First-principles data

Sn3SiO8 (P3m1); MS2; hole mass (harmonic mean over directions): 3.080 m_e
CuAgCdI4 (C2); GFN1-xTB (tight binding); hole mass (harmonic mean over directions): 0.841 m_e; energy of mixing from Ag2CdI4 and Cu2CdI4 in the I-42m structure: -7.599 meV/atom
ordered HfSn0.5Ge0.5O4 (I-4m2, no. 119); GGA-PBEsol (remark: doubtful); hole mass (harmonic mean over directions): 1.614 m_e
KCdSbCl6 (P312, no. 149); N12 (remark: doubtful); hole mass (harmonic mean over directions): 6.456 m_e
BaMnF6 (R-3m, no. 166); GGA-PBEsol (remark: doubtful); hole mass (harmonic mean over directions): 5.472 m_e
HfSnS4 (Imma, no. 74); optB88-vdW (remark: doubtful: the gap is so narrow that the bands may be inverted); hole mass (harmonic mean over directions): 0.696 m_e
Sc2C3N6 (C2/m, no. 12); BLYP; hole mass (harmonic mean over directions): 1.196 m_e
Ag2Al6AsP3Te4 (Fmm2, no. 42); HISS; hole mass (harmonic mean over directions): 0.611 m_e
Be3HgS4 (P-43m, no. 215); r2SCAN+rVV10; hole mass (harmonic mean over directions): 0.538 m_e
ordered Al0.625In0.125Ga0.25P0.25As0.75 (Cm, no. 8); r²SCAN; hole mass (harmonic mean over directions): 0.260 m_e; energy of mixing from In3GaPAs3 and Al3GaPAs3 in the P3m1 structure: 1.944 meV/atom
CsRbCaH4 (Cmcm); HSE; hole mass (harmonic mean over directions): 1.274 m_e; energy of mixing from Cs2CaH4 and Rb2CaH4 in the I4/mmm structure: 3.235 meV/atom
Bi2WO6 (C2/m); GGA-PBEsol; hole mass (harmonic mean over directions): 1.942 m_e
Cs2ZnSnTe4 (I-42m, no. 121); GGA-PBEsol; hole mass (harmonic mean over directions): 0.461 m_e; shear modulus (Hill average): 8.93 GPa; Young's modulus (Hill average): 22.91 GPa; elastic constant C11: 29.58 GPa; elastic constant C12: 10.93 GPa; elastic constant C13: 7.41 GPa
dittmarite-type KH2MnPO5; mTASK (remark: not the ground state; doubtful); hole mass (harmonic mean over directions): 2.199 m_e
MgLuAlO4 (R3m, no. 160); r²SCAN (remark: doubtful); hole mass (harmonic mean over directions): 2.063 m_e
Na3AsS4 (Pmn21, no. 31); DFT-LDA (remark: doubtful); hole mass (harmonic mean over directions): 2.650 m_e
ordered Sn0.5Ge0.5S0.5Se1.5 (P21/m, no. 11); OFR2; hole mass (harmonic mean over directions): 0.460 m_e
Pb5S2I6 (C2/m, no. 12), two-dimensional crystal, 3 layers thick; r2SCAN+rVV10 (remark: doubtful); hole mass (harmonic mean over directions): 1.096 m_e
LiTlZnSe2 (C2/m, no. 12); r²SCAN; hole mass (harmonic mean over directions): 0.740 m_e
NbV3O10 (P1, no. 1); r²SCAN; hole mass (harmonic mean over directions): 2.910 m_e; energy of mixing from Nb2O5 and V2O5 in the C2/c structure: 4.636 meV/atom
TiGeTe6 (C2/m), sheet, 1 layer; r2SCAN+D3(BJ); hole mass (harmonic mean over directions): 0.142 m_e
ordered Rb1.5KLi0.5Bi (R-3m, no. 166); TPSS (remark: doubtful: the gap is so narrow that the bands may be inverted); hole mass (harmonic mean over directions): 1.011 m_e
MgAg2SiS4 (I-42m); r2SCAN+D3(BJ); hole mass (harmonic mean over directions): 1.148 m_e
Mg5CdSSe5 (P31m, no. 157); HLE17; hole mass (harmonic mean over directions): 0.709 m_e
Cd4SSeTe2 (Amm2); GGA-PBEsol; hole mass (harmonic mean over directions): 0.133 m_e
Ag2Zn2AlGaSe6 (P1); r²SCAN; hole mass (harmonic mean over directions): 0.896 m_e; shear modulus (Hill average): 21.83 GPa; Young's modulus (Hill average): 58.40 GPa; energy of mixing from AgZnGaSe3 and AgZnAlSe3 in the Cm structure: 0.331 meV/atom; Poisson's ratio (Hill average): 0.338; longitudinal speed of sound in a polycrystal: 4.113 km/s
ordered PbHgSe0.5S1.5 (P3m1, no. 156); r²SCAN; hole mass (harmonic mean over directions): 0.838 m_e; energy of mixing from PbHgS2 and PbHgSe2 in the P3m1 structure: 3.316 meV/atom
Ca2TeCl2 (P-3m1, no. 164); HSE03 (remark: doubtful); hole mass (harmonic mean over directions): 0.602 m_e
ordered RbLiZnTe0.5S1.5 (C2, no. 5); HSE (remark: doubtful); hole mass (harmonic mean over directions): 0.787 m_e
ordered Mg2TiSi0.5Ge0.5N4 (Pm, no. 6); revTPSS; hole mass (harmonic mean over directions): 1.572 m_e; energy of mixing from Mg2TiSiN4 and Mg2TiGeN4 in the Pmn21 structure: 1.810 meV/atom
BaCuAgO2 (C2/c); r²SCAN; hole mass (harmonic mean over directions): 0.953 m_e; energy of mixing from BaAg2O2 and BaCu2O2 in the I41/amd structure: -10.36 meV/atom
Au2HgSiSTe3 (Cm); r²SCAN; hole mass (harmonic mean over directions): 0.187 m_e